Simulation summary

[transition-state theory on HSE06-D3(BJ)//r2SCAN+rVV10] a-WO3 surface (4.1 OH nm⁻²) representing the native oxide of tungsten, reaction RuCpEt(CO)2 → Ru(C5H5)(CO)2* + Et* (RuCpEt(CO)2 = dicarbonyl(cyclopentadienyl)(ethyl)ruthenium), 1.46 nm² supercell, gas pressure 10 Pa (remark: r2SCAN+rVV10 missed its lab check on sticking probabilities; from a constrained structure, not a true saddle; one patch of a glass that a learned potential made; with estimated vibrations): lg(k/s⁻¹) for the reaction starting from the adsorbed state, 250 °C = 4.0
[DD-r2SCAN] AsGa, substitutional Ti on the Ga site (TiGa), spin-polarized, total moment 0 μB at charge state +1 and 1 μB at charge state 0 (remark: such values missed their lab check): vertical emission energy for radiative electron capture at charge state +1 = 0.81 eV, vertical optical ionization energy, electron to the conduction band, initial charge state 0 = 1.05 eV, Eem for hole capture at q = 0 (vertical, if radiative) = 0.29 eV, vertical photoionization energy for hole emission from charge state +1 = 0.53 eV